DFT results

Compound	Symmetry	Functional	Result	expt.
CsCl-type iron monosilicide	-	OFR2	heat of formation -0.4 eV/atom	FeSi (P213): formation enthalpy -18.8 kcal/mol (293 K, aluminium solution calorimetry)
HfTa2Mn3	P4/mmm	MS-PBEl	average DOS within approximately ±0.4 eV of the Fermi level 0.642 states/eV per atom	-